Relaxed structures from a DFT study of the reaction O-WF5* + N2H4 → O-WF4(NHNH2)* + HF (co-reactant's ligand exchange; following O-H* + WF6 → O-WF5* + HF; the grafted W is bonded to one O of the surface) on α-cristobalite SiO2(101) with 4.9 single silanols per nm²

They can include metastable forms and reference structures, such as a clean host or a free molecule. Learned potentials proposed many of the starting structures, and made any amorphous part.

A slab (F5H19N2O64Si32W), relaxed in r2SCAN+rVV10 with the first 40 atoms held:
123
Lattice="12.8567 0 0 -2.0524 12.6918 0 0 0 25" pbc="T T F"
H 7.08 2.814 6
H 3.353 5.987 6
H -0.375 9.16 6
H 8.755 12.333 6
H 1.73 0.184 6.474
H 10.859 3.357 6.474
H 7.132 6.53 6.474
H 3.405 9.703 6.474
O 5.86 1.102 7.332
O 2.133 4.275 7.332
O 11.262 7.448 7.332
O 7.535 10.621 7.332
Si 6.589 2.542 7.355
Si 2.862 5.715 7.355
Si -0.866 8.888 7.355
Si 8.264 12.061 7.355
Si 2.254 0.294 7.843
O 9.266 0.518 7.774
Si 11.383 3.467 7.843
O 5.539 3.691 7.774
Si 7.656 6.64 7.843
O 1.812 6.864 7.774
Si 3.929 9.813 7.843
O 10.942 10.037 7.774
O 0 2.816 7.898
O 9.129 5.989 7.898
O 5.402 9.162 7.898
O 1.675 12.335 7.898
Si 5.232 0.017 8.345
O 2.383 1.84 8.29
Si 1.505 3.19 8.345
O 11.512 5.013 8.29
Si 10.634 6.363 8.345
O 7.785 8.186 8.29
Si 6.907 9.536 8.345
O 4.058 11.358 8.29
O 7.806 2.577 8.414
O 4.078 5.75 8.414
O 0.351 8.923 8.414
O 9.48 12.096 8.414
Si 9.11 1.722 8.848
Si 10.778 11.238 8.849
O 10.409 2.678 8.864
Si 5.377 4.891 8.855
O 6.679 5.848 8.864
Si 1.645 8.066 8.852
O 2.956 9.013 8.866
O -0.773 12.19 8.865
O 5.258 0.621 9.844
O 1.551 3.838 9.818
O 10.66 7.012 9.821
O 6.928 10.144 9.844
O 8.946 1.151 10.35
O 10.552 10.661 10.337
O 5.191 4.307 10.351
O 1.394 7.519 10.351
O 0.177 2.095 11.202
O 9.23 5.312 11.204
Si 4.627 0.335 11.3
Si 0.911 3.537 11.262
Si 10.016 6.727 11.267
O 5.511 8.471 11.297
Si 6.312 9.876 11.309
O 1.844 11.585 11.284
O -0.148 4.7 11.62
O 3.594 1.518 11.668
O 8.99 7.911 11.654
O 5.298 11.084 11.68
Si -1.752 10.825 11.849
Si 9.477 1.368 11.864
Si 5.69 4.479 11.884
Si 1.921 7.637 11.875
O 3.397 6.994 11.961
O -0.285 10.168 11.966
O 10.942 0.741 12.09
O 7.174 3.882 12.087
O 9.578 2.927 12.261
O 5.784 6.039 12.296
O -1.601 12.38 12.261
O 5.813 0.379 12.41
Si 12.496 1.079 12.353
O 2.08 3.565 12.376
Si 8.71 4.286 12.352
O 11.188 6.719 12.378
Si 4.91 7.391 12.352
O 2.067 9.173 12.377
O 7.48 9.9 12.426
Si 1.223 10.56 12.389
Si 5.123 12.281 12.741
O 8.43 0.584 12.816
Si 3.378 2.685 12.774
O 4.67 3.656 12.832
Si -0.371 5.833 12.757
O 0.916 6.811 12.836
Si 8.815 9.051 12.792
O 10.076 10.058 12.828
O -0.146 1.785 13.805
O 8.889 4.998 13.806
O 1.246 11.303 13.82
O 5.033 7.981 13.858
H 0.748 1.728 14.172
O 2.997 2.034 14.214
H 9.777 4.964 14.188
O -0.732 5.125 14.176
H 4.357 8.583 14.207
O 4.953 11.631 14.235
H -0.4 4.232 14.323
H 8.572 7.443 14.337
O 8.595 8.403 14.261
H 3.444 1.227 14.49
H 1.839 11.089 14.553
H 6.478 9.31 15.013
F 3.871 9.648 15.529
F 2.906 11.696 15.933
N 6.266 9.56 15.982
W 4.773 11.293 16.037
H 5.352 7.813 16.072
F 6.56 11.906 16.197
H 7.13 9.941 16.362
N 6.004 8.328 16.653
F 6.665 0.309 16.76
H 5.527 8.564 17.519
F 4.703 10.621 17.775

A slab (F5H19N2O64Si32W), relaxed in r2SCAN+rVV10 with the first 40 atoms held:
123
Lattice="12.8567 0 0 -2.0524 12.6918 0 0 0 25" pbc="T T F"
H 7.08 2.814 6
H 3.353 5.987 6
H -0.375 9.16 6
H 8.755 12.333 6
H 1.73 0.184 6.474
H 10.859 3.357 6.474
H 7.132 6.53 6.474
H 3.405 9.703 6.474
O 5.86 1.102 7.332
O 2.133 4.275 7.332
O 11.262 7.448 7.332
O 7.535 10.621 7.332
Si 6.589 2.542 7.355
Si 2.862 5.715 7.355
Si -0.866 8.888 7.355
Si 8.264 12.061 7.355
Si 2.254 0.294 7.843
O 9.266 0.518 7.774
Si 11.383 3.467 7.843
O 5.539 3.691 7.774
Si 7.656 6.64 7.843
O 1.812 6.864 7.774
Si 3.929 9.813 7.843
O 10.942 10.037 7.774
O 0 2.816 7.898
O 9.129 5.989 7.898
O 5.402 9.162 7.898
O 1.675 12.335 7.898
Si 5.232 0.017 8.345
O 2.383 1.84 8.29
Si 1.505 3.19 8.345
O 11.512 5.013 8.29
Si 10.634 6.363 8.345
O 7.785 8.186 8.29
Si 6.907 9.536 8.345
O 4.058 11.358 8.29
O 7.806 2.577 8.414
O 4.078 5.75 8.414
O 0.351 8.923 8.414
O 9.48 12.096 8.414
Si 10.779 11.238 8.847
Si 9.108 1.721 8.853
O 10.409 2.676 8.863
Si 5.378 4.893 8.853
O 6.679 5.849 8.864
Si 1.646 8.066 8.851
O 2.954 9.016 8.866
O -0.774 12.191 8.866
O 5.24 0.643 9.831
O 1.548 3.827 9.827
O 10.653 7.016 9.82
O 6.94 10.146 9.839
O 1.411 7.502 10.346
O 10.561 10.653 10.334
O 8.94 1.155 10.359
O 5.195 4.319 10.351
O 0.139 2.124 11.229
O 9.24 5.316 11.219
Si 4.609 0.389 11.293
Si 0.901 3.552 11.274
Si 10.01 6.739 11.269
O 5.483 8.51 11.297
Si 6.296 9.907 11.296
O 1.801 11.649 11.289
O -0.139 4.736 11.62
O 5.296 11.139 11.611
O 3.595 1.586 11.659
O 8.978 7.922 11.651
Si 11.098 10.836 11.848
Si 9.456 1.363 11.883
Si 5.694 4.52 11.879
Si 1.928 7.652 11.87
O 3.401 7.013 12.005
O -0.297 10.173 12.004
O 10.923 0.737 12.113
O 7.17 3.906 12.094
O -1.608 12.394 12.242
O 9.559 2.922 12.279
O 5.805 6.084 12.269
O 2.065 9.201 12.325
O 5.812 0.434 12.376
Si 12.478 1.084 12.365
O 2.053 3.568 12.409
Si 8.708 4.293 12.364
O 11.185 6.749 12.377
Si 4.919 7.427 12.37
O 7.461 9.918 12.419
Si 1.225 10.585 12.369
Si 5.089 12.29 12.72
O 8.417 0.571 12.842
Si 3.387 2.734 12.79
O 4.66 3.728 12.833
Si -0.372 5.869 12.756
O 0.911 6.851 12.84
Si 8.798 9.072 12.778
O 10.054 10.086 12.826
O -0.159 1.75 13.835
O 8.887 5.006 13.818
O 1.387 11.337 13.792
O 5.08 8.017 13.871
O 4.856 11.536 14.147
H 0.731 1.68 14.203
O 3.064 2.085 14.24
H 9.779 4.994 14.189
O -0.741 5.17 14.177
H 8.483 7.476 14.317
O 8.623 8.428 14.26
H 4.361 8.519 14.28
H -0.349 4.312 14.371
H 3.714 1.499 14.646
H 1.367 10.883 14.638
H 6.086 9.602 15.063
F 5.733 0.565 15.521
F 3.784 9.731 15.496
H 8.101 10.037 15.682
H 7.49 11.568 15.78
N 6.133 10.124 15.941
W 4.319 11.53 15.931
N 7.452 10.639 16.183
F 2.482 11.472 16.335
F 5.74 12.615 16.452
H 5.924 9.471 16.692
F 4.444 10.993 17.71

A slab (F5H19N2O64Si32W), relaxed in r2SCAN+rVV10 with the first 40 atoms held:
123
Lattice="12.8567 0 0 -2.0524 12.6918 0 0 0 25" pbc="T T F"
H 7.08 2.814 6
H 3.353 5.987 6
H -0.375 9.16 6
H 8.755 12.333 6
H 1.73 0.184 6.474
H 10.859 3.357 6.474
H 7.132 6.53 6.474
H 3.405 9.703 6.474
O 5.86 1.102 7.332
O 2.133 4.275 7.332
O 11.262 7.448 7.332
O 7.535 10.621 7.332
Si 6.589 2.542 7.355
Si 2.862 5.715 7.355
Si -0.866 8.888 7.355
Si 8.264 12.061 7.355
Si 2.254 0.294 7.843
O 9.266 0.518 7.774
Si 11.383 3.467 7.843
O 5.539 3.691 7.774
Si 7.656 6.64 7.843
O 1.812 6.864 7.774
Si 3.929 9.813 7.843
O 10.942 10.037 7.774
O 0 2.816 7.898
O 9.129 5.989 7.898
O 5.402 9.162 7.898
O 1.675 12.335 7.898
Si 5.232 0.017 8.345
O 2.383 1.84 8.29
Si 1.505 3.19 8.345
O 11.512 5.013 8.29
Si 10.634 6.363 8.345
O 7.785 8.186 8.29
Si 6.907 9.536 8.345
O 4.058 11.358 8.29
O 7.806 2.577 8.414
O 4.078 5.75 8.414
O 0.351 8.923 8.414
O 9.48 12.096 8.414
Si 9.109 1.722 8.846
O 10.409 2.676 8.865
Si 5.378 4.892 8.854
O 6.679 5.848 8.863
Si 1.648 8.065 8.858
O 2.954 9.018 8.863
Si 10.775 11.236 8.85
O -0.775 12.188 8.866
O 5.248 0.647 9.831
O 1.539 3.824 9.828
O 10.67 7.019 9.814
O 6.919 10.162 9.834
O 10.524 10.658 10.334
O 8.937 1.152 10.351
O 5.208 4.307 10.352
O 1.449 7.508 10.36
O 9.219 5.344 11.201
Si 4.602 0.383 11.283
O 0.152 2.126 11.26
Si 0.904 3.56 11.283
Si 10.007 6.76 11.255
O 5.518 8.508 11.322
Si 6.31 9.914 11.304
O 1.814 11.641 11.278
O 3.583 1.577 11.649
O -0.137 4.743 11.632
O 8.985 7.953 11.61
O 5.303 11.138 11.656
Si 11.087 10.818 11.843
Si 9.47 1.39 11.859
Si 5.702 4.512 11.882
Si 1.949 7.678 11.895
O -0.298 10.176 11.925
O 10.919 0.744 12.108
O 7.183 3.903 12.122
O 3.423 7.05 12.067
O 9.583 2.949 12.245
O -1.626 12.377 12.246
O 5.802 6.07 12.271
O 2.063 9.229 12.334
O 5.81 0.449 12.375
Si 12.478 1.073 12.379
O 2.076 3.596 12.4
Si 8.726 4.317 12.357
O 11.173 6.755 12.374
Si 4.949 7.439 12.412
O 7.492 9.966 12.4
Si 1.199 10.595 12.369
Si 5.098 12.32 12.715
O 8.397 0.649 12.837
Si 3.382 2.721 12.783
O 4.688 3.683 12.837
Si -0.371 5.892 12.753
O 0.912 6.867 12.838
Si 8.788 9.069 12.772
O 10.081 10.039 12.84
O 8.96 5.01 13.81
O 1.201 11.33 13.798
O -0.178 1.724 13.857
O 5.034 8.051 13.902
H 6.525 2.281 14.092
H 9.87 4.99 14.14
H 0.706 1.64 14.238
O 3.057 2.067 14.228
O -0.761 5.205 14.178
O 8.448 8.356 14.187
O 4.905 11.694 14.218
H 8.754 7.454 14.328
H 5.893 8.204 14.31
H -0.299 4.399 14.431
H 3.588 1.321 14.542
H 1.731 11.044 14.557
H 8.208 1.234 15.141
N 6.671 2.493 15.075
F 5.083 0.417 15.394
H 5.743 2.526 15.487
N 7.341 1.373 15.659
F 2.869 10.857 15.883
W 4.444 11.93 15.989
F 6.282 12.124 16.439
H 7.63 1.646 16.596
F 4.951 10.26 16.633
F 4.064 12.657 17.65

A slab (F5H19N2O64Si32W), relaxed in r2SCAN+rVV10 with the first 40 atoms held:
123
Lattice="12.8567 0 0 -2.0524 12.6918 0 0 0 25" pbc="T T F"
H 7.08 2.814 6
H 3.353 5.987 6
H -0.375 9.16 6
H 8.755 12.333 6
H 1.73 0.184 6.474
H 10.859 3.357 6.474
H 7.132 6.53 6.474
H 3.405 9.703 6.474
O 5.86 1.102 7.332
O 2.133 4.275 7.332
O 11.262 7.448 7.332
O 7.535 10.621 7.332
Si 6.589 2.542 7.355
Si 2.862 5.715 7.355
Si -0.866 8.888 7.355
Si 8.264 12.061 7.355
Si 2.254 0.294 7.843
O 9.266 0.518 7.774
Si 11.383 3.467 7.843
O 5.539 3.691 7.774
Si 7.656 6.64 7.843
O 1.812 6.864 7.774
Si 3.929 9.813 7.843
O 10.942 10.037 7.774
O 0 2.816 7.898
O 9.129 5.989 7.898
O 5.402 9.162 7.898
O 1.675 12.335 7.898
Si 5.232 0.017 8.345
O 2.383 1.84 8.29
Si 1.505 3.19 8.345
O 11.512 5.013 8.29
Si 10.634 6.363 8.345
O 7.785 8.186 8.29
Si 6.907 9.536 8.345
O 4.058 11.358 8.29
O 7.806 2.577 8.414
O 4.078 5.75 8.414
O 0.351 8.923 8.414
O 9.48 12.096 8.414
Si 9.11 1.721 8.847
Si 10.775 11.237 8.845
O 10.408 2.679 8.863
Si 5.377 4.891 8.851
O 6.677 5.85 8.864
Si 1.648 8.066 8.855
O 2.955 9.017 8.865
O -0.774 12.186 8.866
O 5.251 0.637 9.836
O 1.553 3.836 9.821
O 10.67 7.012 9.821
O 6.906 10.151 9.843
O 8.957 1.138 10.345
O 5.2 4.294 10.342
O 10.51 10.654 10.323
O 1.449 7.503 10.357
O 0.181 2.111 11.224
O 9.23 5.332 11.213
Si 4.625 0.372 11.301
Si 0.922 3.548 11.274
Si 10.025 6.74 11.268
Si 6.316 9.913 11.323
O 1.848 11.622 11.297
O 5.516 8.508 11.352
O -0.128 4.722 11.629
O 9.007 7.934 11.644
O 3.6 1.559 11.674
O 5.308 11.117 11.715
O -0.28 10.146 11.849
Si -1.742 10.814 11.814
Si 9.505 1.369 11.852
Si 5.717 4.47 11.866
Si 1.952 7.662 11.889
O 10.961 0.728 12.086
O 7.198 3.864 12.07
O 3.431 7.032 12.053
O 9.622 2.933 12.217
O -1.578 12.368 12.218
Si 8.733 4.276 12.342
O 5.829 6.037 12.252
O 2.076 9.208 12.345
O 5.829 0.433 12.391
Si 12.518 1.062 12.353
O 2.088 3.581 12.392
O 11.192 6.731 12.387
Si 4.963 7.389 12.384
O 7.513 9.951 12.408
Si 1.196 10.57 12.356
Si 5.128 12.335 12.749
O 8.451 0.617 12.821
Si 3.396 2.715 12.797
O 4.692 3.686 12.834
Si -0.353 5.86 12.759
O 0.928 6.844 12.837
Si 8.826 9.08 12.771
O 10.118 10.045 12.83
O -0.117 1.721 13.823
O 8.919 4.946 13.813
O 1.097 11.258 13.803
O 5.113 7.951 13.914
H 0.772 1.639 14.195
O 3.04 2.09 14.246
H 9.803 4.87 14.196
O -0.713 5.168 14.187
O 8.504 8.425 14.225
O 4.937 11.747 14.273
H -0.295 4.325 14.392
H 5.862 7.604 14.412
H 8.932 7.595 14.454
H 1.712 11.052 14.523
H 3.65 1.47 14.669
H 4.614 9.284 15.307
H 6.825 9.472 15.437
F 4.898 0.27 15.525
F 2.931 10.656 15.667
W 4.374 11.93 16.018
N 4.989 9.732 16.147
F 6.966 1.012 16.215
N 6.323 9.244 16.293
F 6.136 11.815 16.686
H 4.441 9.363 16.921
H 6.76 9.801 17.021
F 3.818 11.713 17.777

A slab (F4H18N2O64Si32W), relaxed in r2SCAN+rVV10 with the first 40 atoms held:
121
Lattice="12.8567 0 0 -2.0524 12.6918 0 0 0 25" pbc="T T F"
H 7.08 2.814 6
H 3.353 5.987 6
H -0.375 9.16 6
H 8.755 12.333 6
H 1.73 0.184 6.474
H 10.859 3.357 6.474
H 7.132 6.53 6.474
H 3.405 9.703 6.474
O 5.86 1.102 7.332
O 2.133 4.275 7.332
O 11.262 7.448 7.332
O 7.535 10.621 7.332
Si 6.589 2.542 7.355
Si 2.862 5.715 7.355
Si -0.866 8.888 7.355
Si 8.264 12.061 7.355
Si 2.254 0.294 7.843
O 9.266 0.518 7.774
Si 11.383 3.467 7.843
O 5.539 3.691 7.774
Si 7.656 6.64 7.843
O 1.812 6.864 7.774
Si 3.929 9.813 7.843
O 10.942 10.037 7.774
O 0 2.816 7.898
O 9.129 5.989 7.898
O 5.402 9.162 7.898
O 1.675 12.335 7.898
Si 5.232 0.017 8.345
O 2.383 1.84 8.29
Si 1.505 3.19 8.345
O 11.512 5.013 8.29
Si 10.634 6.363 8.345
O 7.785 8.186 8.29
Si 6.907 9.536 8.345
O 4.058 11.358 8.29
O 7.806 2.577 8.414
O 4.078 5.75 8.414
O 0.351 8.923 8.414
O 9.48 12.096 8.414
Si 9.11 1.724 8.846
O 10.41 2.678 8.863
Si 5.377 4.891 8.855
O 6.678 5.848 8.863
Si 1.645 8.064 8.851
O 2.954 9.015 8.866
Si 10.779 11.237 8.85
O -0.773 12.19 8.865
O 5.252 0.635 9.835
O 1.546 3.839 9.819
O 10.68 7.019 9.813
O 6.907 10.13 9.857
O 5.194 4.302 10.349
O 1.403 7.493 10.341
O 10.555 10.664 10.341
O 8.95 1.16 10.351
O 0.172 2.112 11.219
O 9.208 5.338 11.178
Si 10.009 6.744 11.245
Si 4.61 0.371 11.29
Si 0.904 3.555 11.266
Si 6.297 9.89 11.334
O 1.813 11.629 11.285
O 5.476 8.502 11.357
O 3.582 1.559 11.648
O -0.154 4.722 11.617
O 8.988 7.944 11.592
O 5.315 11.124 11.717
Si 9.48 1.401 11.862
Si 5.689 4.494 11.881
Si 1.924 7.635 11.865
Si 11.102 10.832 11.856
O 3.392 6.984 11.988
O -0.288 10.181 11.987
O 10.936 0.762 12.105
O 7.173 3.892 12.093
O 9.59 2.964 12.243
Si 8.707 4.313 12.335
O 5.793 6.055 12.272
O 2.07 9.184 12.312
O -1.614 12.388 12.266
O 5.804 0.429 12.388
Si 12.493 1.092 12.366
O 2.071 3.592 12.384
O 11.163 6.731 12.375
Si 4.9 7.393 12.405
Si 1.233 10.567 12.374
O 7.477 9.906 12.45
Si 5.112 12.346 12.745
O 8.423 0.643 12.822
Si 3.372 2.713 12.772
O 4.666 3.679 12.834
Si -0.386 5.857 12.751
O 0.895 6.84 12.83
Si 8.818 9.043 12.766
O 10.071 10.057 12.832
O -0.145 1.785 13.822
O 8.906 5.044 13.782
O 1.352 11.282 13.821
O 5.037 7.914 13.922
H 0.751 1.734 14.184
O 2.994 2.043 14.204
H 9.797 4.992 14.155
O -0.758 5.153 14.169
H 8.633 7.328 14.166
O 8.622 8.295 14.199
H -0.386 4.282 14.347
H 4.36 8.494 14.31
O 4.926 11.763 14.266
H 3.464 1.255 14.495
H 1.784 10.816 14.547
H 6.735 10.105 14.824
F 3.439 9.718 15.12
N 6.231 10.034 15.706
W 4.6 11.068 15.931
H 7.382 8.459 15.989
F 2.925 11.901 16.246
N 6.888 9.167 16.52
F 5.346 12.495 16.872
H 6.287 8.817 17.253
F 4.496 10.056 17.491

A slab (F4H18N2O64Si32W), relaxed in r2SCAN+rVV10 with the first 40 atoms held:
121
Lattice="12.8567 0 0 -2.0524 12.6918 0 0 0 25" pbc="T T F"
H 7.08 2.814 6
H 3.353 5.987 6
H -0.375 9.16 6
H 8.755 12.333 6
H 1.73 0.184 6.474
H 10.859 3.357 6.474
H 7.132 6.53 6.474
H 3.405 9.703 6.474
O 5.86 1.102 7.332
O 2.133 4.275 7.332
O 11.262 7.448 7.332
O 7.535 10.621 7.332
Si 6.589 2.542 7.355
Si 2.862 5.715 7.355
Si -0.866 8.888 7.355
Si 8.264 12.061 7.355
Si 2.254 0.294 7.843
O 9.266 0.518 7.774
Si 11.383 3.467 7.843
O 5.539 3.691 7.774
Si 7.656 6.64 7.843
O 1.812 6.864 7.774
Si 3.929 9.813 7.843
O 10.942 10.037 7.774
O 0 2.816 7.898
O 9.129 5.989 7.898
O 5.402 9.162 7.898
O 1.675 12.335 7.898
Si 5.232 0.017 8.345
O 2.383 1.84 8.29
Si 1.505 3.19 8.345
O 11.512 5.013 8.29
Si 10.634 6.363 8.345
O 7.785 8.186 8.29
Si 6.907 9.536 8.345
O 4.058 11.358 8.29
O 7.806 2.577 8.414
O 4.078 5.75 8.414
O 0.351 8.923 8.414
O 9.48 12.096 8.414
Si 9.11 1.723 8.847
Si 10.779 11.238 8.849
O 10.409 2.678 8.863
Si 5.377 4.891 8.855
O 6.679 5.848 8.863
Si 1.645 8.064 8.85
O 2.953 9.015 8.866
O -0.773 12.191 8.865
O 5.249 0.626 9.84
O 1.549 3.84 9.818
O 10.662 7.02 9.817
O 6.927 10.137 9.849
O 8.949 1.155 10.35
O 1.395 7.49 10.337
O 10.566 10.661 10.341
O 5.192 4.308 10.351
O 0.17 2.114 11.214
O 9.222 5.33 11.198
Si 4.615 0.367 11.3
Si 0.907 3.555 11.265
Si 10.011 6.741 11.26
O 5.484 8.49 11.309
Si 6.298 9.883 11.313
O 1.806 11.631 11.306
O -0.151 4.721 11.618
O 8.987 7.932 11.636
O 3.597 1.563 11.662
O 5.306 11.114 11.675
Si 9.48 1.386 11.863
Si 5.691 4.502 11.882
Si 1.926 7.628 11.857
Si -1.747 10.838 11.856
O 3.395 6.976 11.966
O -0.287 10.178 12.006
O 10.94 0.754 12.098
O 7.172 3.892 12.088
O 9.582 2.947 12.251
Si 8.707 4.301 12.347
O 5.798 6.063 12.273
O 2.078 9.176 12.305
O -1.6 12.395 12.257
O 5.812 0.413 12.397
Si 12.495 1.092 12.36
O 2.071 3.588 12.385
O 11.178 6.737 12.375
Si 4.9 7.402 12.373
O 7.463 9.897 12.443
Si 1.239 10.557 12.388
Si 5.118 12.314 12.73
O 8.43 0.611 12.818
Si 3.378 2.721 12.778
O 4.668 3.693 12.838
Si -0.378 5.856 12.754
O 0.908 6.834 12.832
Si 8.816 9.062 12.781
O 10.063 10.082 12.83
O -0.147 1.782 13.819
O 8.886 5.016 13.8
O 1.374 11.237 13.849
O 5.034 7.977 13.871
H 0.749 1.729 14.183
O 2.999 2.063 14.215
H 9.78 5.005 14.169
O -0.749 5.155 14.174
O 8.647 8.38 14.25
O 4.945 11.674 14.229
H 8.462 7.432 14.252
H 4.324 8.473 14.306
H -0.38 4.283 14.353
H 3.51 1.318 14.548
H 1.834 10.755 14.549
H 6.629 9.845 14.793
F 3.425 9.731 15.248
N 6.219 9.932 15.722
W 4.661 11.074 15.939
H 7.71 8.761 16.273
F 3.043 12.003 16.275
N 6.75 8.964 16.52
F 5.516 12.53 16.741
H 6.587 9.155 17.498
F 4.597 10.22 17.592

A slab (F4H18N2O64Si32W), relaxed in r2SCAN+rVV10 with the first 40 atoms held:
121
Lattice="12.8567 0 0 -2.0524 12.6918 0 0 0 25" pbc="T T F"
H 7.08 2.814 6
H 3.353 5.987 6
H -0.375 9.16 6
H 8.755 12.333 6
H 1.73 0.184 6.474
H 10.859 3.357 6.474
H 7.132 6.53 6.474
H 3.405 9.703 6.474
O 5.86 1.102 7.332
O 2.133 4.275 7.332
O 11.262 7.448 7.332
O 7.535 10.621 7.332
Si 6.589 2.542 7.355
Si 2.862 5.715 7.355
Si -0.866 8.888 7.355
Si 8.264 12.061 7.355
Si 2.254 0.294 7.843
O 9.266 0.518 7.774
Si 11.383 3.467 7.843
O 5.539 3.691 7.774
Si 7.656 6.64 7.843
O 1.812 6.864 7.774
Si 3.929 9.813 7.843
O 10.942 10.037 7.774
O 0 2.816 7.898
O 9.129 5.989 7.898
O 5.402 9.162 7.898
O 1.675 12.335 7.898
Si 5.232 0.017 8.345
O 2.383 1.84 8.29
Si 1.505 3.19 8.345
O 11.512 5.013 8.29
Si 10.634 6.363 8.345
O 7.785 8.186 8.29
Si 6.907 9.536 8.345
O 4.058 11.358 8.29
O 7.806 2.577 8.414
O 4.078 5.75 8.414
O 0.351 8.923 8.414
O 9.48 12.096 8.414
Si 9.11 1.723 8.846
Si 10.777 11.237 8.847
O 10.409 2.68 8.863
Si 5.378 4.891 8.853
O 6.678 5.849 8.863
Si 1.646 8.066 8.853
O 2.955 9.015 8.865
O -0.774 12.19 8.866
O 5.248 0.623 9.844
O 1.544 3.841 9.819
O 10.655 7.027 9.815
O 6.934 10.135 9.845
O 8.957 1.153 10.35
O 5.202 4.294 10.344
O 1.41 7.51 10.349
O 10.545 10.654 10.332
O 0.153 2.137 11.231
O 9.209 5.357 11.206
Si 4.619 0.375 11.31
Si 0.902 3.571 11.269
Si 10.004 6.765 11.261
Si 6.301 9.932 11.312
O 1.824 11.634 11.333
O 5.482 8.543 11.368
O -0.144 4.748 11.621
O 8.984 7.96 11.642
O 5.32 11.184 11.611
O 3.603 1.578 11.665
Si -1.751 10.838 11.839
Si 9.484 1.399 11.861
Si 5.703 4.507 11.871
Si 1.934 7.659 11.873
O 3.404 7.008 11.992
O -0.292 10.172 11.959
O 10.938 0.755 12.12
O 7.181 3.897 12.1
O 9.6 2.964 12.223
O 5.814 6.076 12.224
O -1.596 12.398 12.222
Si 8.717 4.312 12.348
O 2.079 9.203 12.336
O 5.808 0.428 12.419
Si 12.498 1.09 12.363
O 2.07 3.598 12.386
O 11.175 6.76 12.374
Si 4.918 7.407 12.387
O 7.479 9.974 12.428
Si 1.211 10.571 12.405
Si 5.125 12.333 12.726
O 8.428 0.648 12.828
Si 3.385 2.741 12.776
O 4.671 3.718 12.834
Si -0.377 5.885 12.752
O 0.911 6.858 12.838
Si 8.801 9.097 12.778
O 10.069 10.096 12.836
O -0.132 1.739 13.838
O 8.919 5.004 13.809
O 5.067 7.895 13.919
O 1.175 11.233 13.871
H 0.773 1.7 14.18
O 3.012 2.097 14.222
H 9.818 4.974 14.166
O -0.761 5.193 14.175
O 8.551 8.447 14.246
O 5.012 11.607 14.174
H 8.612 7.489 14.328
H -0.321 4.37 14.411
H 4.366 8.403 14.362
H 1.863 11.134 14.543
H 3.568 1.404 14.591
H 7.408 11.12 15.14
H 6.357 8.978 15.154
F 3.654 9.579 15.409
N 6.098 9.693 15.836
F 2.996 11.824 15.849
W 4.751 11.088 15.943
N 6.905 10.811 15.969
F 7.267 0.136 16.499
H 7.448 10.858 16.825
F 4.499 10.739 17.748

A slab (F4H18N2O64Si32W), relaxed in r2SCAN+rVV10 with the first 40 atoms held:
121
Lattice="12.8567 0 0 -2.0524 12.6918 0 0 0 25" pbc="T T F"
H 7.08 2.814 6
H 3.353 5.987 6
H -0.375 9.16 6
H 8.755 12.333 6
H 1.73 0.184 6.474
H 10.859 3.357 6.474
H 7.132 6.53 6.474
H 3.405 9.703 6.474
O 5.86 1.102 7.332
O 2.133 4.275 7.332
O 11.262 7.448 7.332
O 7.535 10.621 7.332
Si 6.589 2.542 7.355
Si 2.862 5.715 7.355
Si -0.866 8.888 7.355
Si 8.264 12.061 7.355
Si 2.254 0.294 7.843
O 9.266 0.518 7.774
Si 11.383 3.467 7.843
O 5.539 3.691 7.774
Si 7.656 6.64 7.843
O 1.812 6.864 7.774
Si 3.929 9.813 7.843
O 10.942 10.037 7.774
O 0 2.816 7.898
O 9.129 5.989 7.898
O 5.402 9.162 7.898
O 1.675 12.335 7.898
Si 5.232 0.017 8.345
O 2.383 1.84 8.29
Si 1.505 3.19 8.345
O 11.512 5.013 8.29
Si 10.634 6.363 8.345
O 7.785 8.186 8.29
Si 6.907 9.536 8.345
O 4.058 11.358 8.29
O 7.806 2.577 8.414
O 4.078 5.75 8.414
O 0.351 8.923 8.414
O 9.48 12.096 8.414
Si 9.112 1.726 8.84
Si 5.377 4.889 8.848
O 10.409 2.683 8.86
O 6.675 5.85 8.862
Si 1.647 8.06 8.853
O 2.951 9.018 8.867
Si 10.773 11.237 8.851
O -0.772 12.183 8.866
O 5.269 0.622 9.845
O 1.569 3.85 9.813
O 10.702 7.038 9.804
O 6.854 10.124 9.862
O 8.977 1.159 10.342
O 5.205 4.259 10.325
O 1.453 7.438 10.332
O 10.486 10.692 10.341
O 0.221 2.112 11.209
O 9.163 5.431 11.158
Si 10.02 6.799 11.238
Si 4.657 0.401 11.322
Si 0.935 3.562 11.26
Si 6.33 9.995 11.389
O 1.847 11.669 11.361
O -0.144 4.713 11.602
O 9.043 8.025 11.586
O 5.475 8.634 11.57
O 3.633 1.607 11.652
Si 9.53 1.486 11.828
Si 5.724 4.506 11.838
O -0.298 10.191 11.825
Si 11.094 10.847 11.833
O 5.417 11.274 11.787
Si 1.935 7.622 11.865
O 10.964 0.812 12.104
O 9.683 3.065 12.116
O 7.204 3.899 12.074
O 5.835 6.088 12.121
O 3.417 7.02 12.086
Si 8.732 4.358 12.293
O 2 9.178 12.256
Si 1.184 10.564 12.344
O -1.598 12.396 12.262
O 5.832 0.484 12.437
Si 12.526 1.107 12.359
O 2.096 3.617 12.384
O 11.174 6.726 12.369
O 7.572 10.017 12.416
Si 4.943 7.391 12.46
Si -0.379 5.843 12.737
O 8.444 0.861 12.834
Si 3.416 2.762 12.769
O 4.696 3.749 12.833
O 0.909 6.818 12.832
Si 8.848 9.099 12.786
Si 5.191 12.493 12.821
O 10.14 10.068 12.878
O -0.099 1.812 13.813
O 8.938 5.031 13.766
O 1.155 11.189 13.836
F 3.746 10.042 13.945
H 9.839 4.988 14.117
O 5.031 7.663 14.061
H 0.801 1.754 14.165
O 3.061 2.105 14.216
O -0.739 5.122 14.155
H 8.7 7.38 14.205
O 8.557 8.333 14.183
H -0.424 4.217 14.269
H 5.744 8.222 14.399
O 5.139 12.029 14.387
H 3.611 1.385 14.543
H 1.396 10.616 14.581
H 3.467 8.256 15.48
F 5.914 9.901 15.496
W 4.269 10.863 15.538
F 3.186 12.39 15.848
N 2.504 9.973 16.098
N 3.501 8.977 16.199
H 2.23 10.277 17.03
H 3.745 8.643 17.124
F 4.728 11.06 17.332
